Task: estimate the SevenNet-0 (machine-learned potential) result for Ge substituting for As (site 2 of 2) in Cs2Mo3As3 [P-6m2] (1 in 12).
Answer: substitution energy 0.42 eV

Q: What does PET-OMat-S+D3(BJ) (machine-learned potential) give for a zinc dopant on a molybdenum site (ZnMo) in molybdenite (MoS2) [No. 194] (1 out of 18)?
A: The substitution energy is 4.46 eV.

Q: What does PET-OMat-S (machine-learned potential) give for Hg substituting for In in a sheet of InSbSe3 (1 in 4)?
A: The substitution energy is 1.33 eV.

Task: estimate the PBEsol result for a zirconium dopant on a hafnium site (ZrHf) in Hf4GeSi [No. 124] (1 out of 16).
Answer: substitution energy -0.09 eV

Task: estimate the r2SCAN+SOC result for a gallium dopant on an aluminum site (GaAl) in Pt2PdAl [No. 69] (1 out of 8) (remark: doubtful: it includes the strain energy of another functional's geometry).
Answer: substitution energy 0.88 eV

Q: What does MS0 give for a cadmium dopant on a silver site (CdAg) in NaY2AgSe4 [No. 10] (1 out of 4) (remark: doubtful: it includes the strain energy of another functional's geometry)?
A: The substitution energy is 0.41 eV.

Task: estimate the MS-B86bl result for a selenium dopant on a sulfur site (SeS) (site 2 of 6) in Cd2HgS3 [No. 8] (1 out of 18) (remark: doubtful: it includes the strain energy of another functional's geometry).
Answer: substitution energy -0.02 eV

Task: estimate the SevenNet-0 (machine-learned potential) result for S substituting for P in Rb2Mg3GeP4 [C222] (1 in 16).
Answer: substitution energy -1.67 eV

Task: estimate the HSE06 result for an arsenic dopant on a silicon site (AsSi) (site 2 of 2) in CaPd3Si2 [No. 44] (1 out of 12).
Answer: substitution energy 0.46 eV

Task: estimate the PBEsol result for an aluminum dopant on a cobalt site (Al_Co) in CoV [No. 221] (1 out of 16).
Answer: substitution energy 0.18 eV

Q: What does r2SCAN+rVV10 give for a sodium dopant on a bismuth site (NaBi) in trirutile MgBi2O6 (1 out of 8)?
A: The substitution energy is 6.40 eV.

Task: estimate the r2SCAN result for an antimony dopant on a silicon site (SbSi) in Ag4SiO4 [No. 86] (1 out of 4).
Answer: substitution energy 5.82 eV